## F12Ga3K2Li in R-3m, rhombohedral
r²SCAN results
per-atom electron population of the occupied F(2p) states: 5.7
DOS-weighted average of E − E_VBM over occupied F 2p states: -1.57 eV

## CsLi3At4 in Pm
r2SCAN+rVV10 results
per-atom electron population of the occupied Cs(5p) states: 6.0
DOS-weighted average of E − E_VBM over occupied Cs 5p states: -7.77 eV
per-atom electron population of the occupied At(6p) states: 5.7
DOS-weighted average of E − E_VBM over occupied At 6p states: -1.15 eV

## CuFe3O12Sr4 in Im-3m, cubic
r2SCAN+U results
per-atom electron population of the occupied Cu(3d) states: 9.0
occupied Cu 3d band center relative to the Fermi level: -3.98 eV
per-atom electron population of the occupied Fe(3d) states: 5.6
occupied Fe 3d band center relative to the Fermi level: -5.59 eV
per-atom electron population of the occupied O(2p) states: 5.1
occupied O 2p band center relative to the Fermi level: -2.27 eV

## AuSiYb in Imm2, orthorhombic
r²SCAN results
per-atom electron population of the occupied Yb(5d) states: 2.0
occupied Yb 5d band center relative to the Fermi level: -4.16 eV
per-atom electron population of the occupied Yb(4f) states: 13.7
occupied Yb 4f band center relative to the Fermi level: -0.38 eV
per-atom electron population of the occupied Au(5d) states: 9.5
occupied Au 5d band center relative to the Fermi level: -5.69 eV

## RbK2(CO3)2 in R-3m
r²SCAN results
per-atom electron population of the occupied Rb(4p) states: 6.0
occupied Rb 4p band center relative to the Fermi level: -9.38 eV
per-atom electron population of the occupied K(3p) states: 6.0
occupied K 3p band center relative to the Fermi level: -12.17 eV
per-atom electron population of the occupied C(2p) states: 1.3
occupied C 2p band center relative to the Fermi level: -5.94 eV

## Nb5Ru6In in P2/m
r²SCAN results
per-atom electron population of the occupied Nb(4d) states: 4.0
occupied Nb 4d band center relative to the Fermi level: -3.31 eV
per-atom electron population of the occupied Ru(4d) states: 7.3
occupied Ru 4d band center relative to the Fermi level: -3.12 eV
per-atom electron population of the occupied In(5s) states: 1.0
occupied In 5s band center relative to the Fermi level: -7.24 eV

## Co5Ga2V in I4/mmm, tetragonal
r²SCAN results
per-atom electron population of the occupied V(3d) states: 4.0
occupied V 3d band center relative to the Fermi level: -2.55 eV
per-atom electron population of the occupied Co(3d) states: 7.8
occupied Co 3d band center relative to the Fermi level: -2.70 eV
per-atom electron population of the occupied Ga(4s) states: 1.1
occupied Ga 4s band center relative to the Fermi level: -7.78 eV

## Ti4SnSbN2 in P-6m2
r²SCAN results
per-atom electron population of the occupied Ti(3d) states: 2.8
occupied Ti 3d band center relative to the Fermi level: -2.52 eV
per-atom electron population of the occupied Sn(5s) states: 1.5
occupied Sn 5s band center relative to the Fermi level: -7.80 eV
per-atom electron population of the occupied Sn(5p) states: 2.9
occupied Sn 5p band center relative to the Fermi level: -3.50 eV

## BiCaO3 in P21/c, monoclinic
r²SCAN results
per-atom electron population of the occupied Bi(6s) states: 1.4
DOS-weighted average of E − E_VBM over occupied Bi 6s states: -8.92 eV
per-atom electron population of the occupied Bi(6p) states: 1.2
DOS-weighted average of E − E_VBM over occupied Bi 6p states: -4.52 eV
per-atom electron population of the occupied O(2p) states: 5.1
DOS-weighted average of E − E_VBM over occupied O 2p states: -2.78 eV

## GaMoPt6 in P4/mmm, tetragonal
r²SCAN results
per-atom electron population of the occupied Ga(4p) states: 2.2
occupied Ga 4p band center relative to the Fermi level: -5.13 eV

## Co5Ga6Rh in Cmmm, orthorhombic
r²SCAN results
per-atom electron population of the occupied Co(3d) states: 8.0
occupied Co 3d band center relative to the Fermi level: -1.80 eV
per-atom electron population of the occupied Rh(4d) states: 8.4
occupied Rh 4d band center relative to the Fermi level: -3.13 eV
per-atom electron population of the occupied Ga(4s) states: 1.0
occupied Ga 4s band center relative to the Fermi level: -7.84 eV

## Pa2Rb3Se6U in C2/m, monoclinic
r2SCAN+rVV10 results
per-atom electron population of the occupied Rb(4p) states: 6.0
occupied Rb 4p band center relative to the Fermi level: -12.63 eV
per-atom electron population of the occupied Pa(6d) states: 2.5
per-atom electron population of the occupied Pa(5f) states: 1.9
occupied Pa 5f band center relative to the Fermi level: -0.91 eV
per-atom electron population of the occupied U(6d) states: 2.3

## AgInO5Se in C2/c, monoclinic
r²SCAN results
per-atom electron population of the occupied Ag(4d) states: 9.9
DOS-weighted average of E − E_VBM over occupied Ag 4d states: -1.37 eV
per-atom electron population of the occupied In(5s) states: 0.6
DOS-weighted average of E − E_VBM over occupied In 5s states: -5.77 eV
per-atom electron population of the occupied In(5p) states: 0.7
DOS-weighted average of E − E_VBM over occupied In 5p states: -4.78 eV

## Hf2Ni2Sn in Cmmm, orthorhombic
r²SCAN results
per-atom electron population of the occupied Sn(5p) states: 3.0
occupied Sn 5p band center relative to the Fermi level: -3.27 eV

## AgAu6Ga in Amm2, orthorhombic
r²SCAN results
per-atom electron population of the occupied Ag(4d) states: 9.8
occupied Ag 4d band center relative to the Fermi level: -4.71 eV
per-atom electron population of the occupied Au(5d) states: 9.7
occupied Au 5d band center relative to the Fermi level: -4.44 eV
per-atom electron population of the occupied Ga(4s) states: 1.5
occupied Ga 4s band center relative to the Fermi level: -6.27 eV

## GaIrLaN in P4/nmm, tetragonal
r²SCAN results
per-atom electron population of the occupied La(5d) states: 1.5
occupied La 5d band center relative to the Fermi level: -3.21 eV
per-atom electron population of the occupied La(4f) states: 0.2
occupied La 4f band center relative to the Fermi level: -2.50 eV
per-atom electron population of the occupied Ir(5d) states: 8.0
occupied Ir 5d band center relative to the Fermi level: -2.64 eV

## Al2CuRh in P4/mmm, tetragonal
r²SCAN results
per-atom electron population of the occupied Rh(4d) states: 8.6
occupied Rh 4d band center relative to the Fermi level: -3.32 eV
per-atom electron population of the occupied Cu(3d) states: 9.7
occupied Cu 3d band center relative to the Fermi level: -3.99 eV
per-atom electron population of the occupied Al(3p) states: 2.3
occupied Al 3p band center relative to the Fermi level: -4.52 eV

## Ba8O14PtSi2 in C2/m, monoclinic
r²SCAN results
per-atom electron population of the occupied O(2p) states: 5.2
DOS-weighted average of E − E_VBM over occupied O 2p states: -2.72 eV

## CFeLi2NaO7P in P21, monoclinic
r2SCAN+U results
per-atom electron population of the occupied O(2p) states: 5.0
DOS-weighted average of E − E_VBM over occupied O 2p states: -4.50 eV

## K3NbSe4 in Pnma
r2SCAN+rVV10 results
per-atom electron population of the occupied K(3p) states: 6.0
DOS-weighted average of E − E_VBM over occupied K 3p states: -13.27 eV
per-atom electron population of the occupied Nb(4d) states: 4.0
per-atom electron population of the occupied Se(4p) states: 4.8
DOS-weighted average of E − E_VBM over occupied Se 4p states: -1.52 eV

## F6FePbTl in P3, trigonal
r2SCAN+U results
per-atom electron population of the occupied Pb(6p) states: 0.7
DOS-weighted average of E − E_VBM over occupied Pb 6p states: -3.45 eV
per-atom electron population of the occupied Fe(3d) states: 5.5
DOS-weighted average of E − E_VBM over occupied Fe 3d states: -5.91 eV
per-atom electron population of the occupied F(2p) states: 5.6
DOS-weighted average of E − E_VBM over occupied F 2p states: -3.02 eV

## VGe2 in I4/mmm
r²SCAN results
per-atom electron population of the occupied V(3d) states: 4.1
occupied V 3d band center relative to the Fermi level: -1.41 eV
per-atom electron population of the occupied Ge(4s) states: 1.4
occupied Ge 4s band center relative to the Fermi level: -8.29 eV
per-atom electron population of the occupied Ge(4p) states: 2.7
occupied Ge 4p band center relative to the Fermi level: -3.89 eV

## Mg4ScZr2 in I4/mmm, tetragonal
r²SCAN results
per-atom electron population of the occupied Sc(3d) states: 2.2
occupied Sc 3d band center relative to the Fermi level: -0.92 eV
per-atom electron population of the occupied Zr(4d) states: 3.2
occupied Zr 4d band center relative to the Fermi level: -1.47 eV

## Ge2Hf2Rh in P4/mbm, tetragonal
r²SCAN results
per-atom electron population of the occupied Ge(4p) states: 2.9
occupied Ge 4p band center relative to the Fermi level: -4.19 eV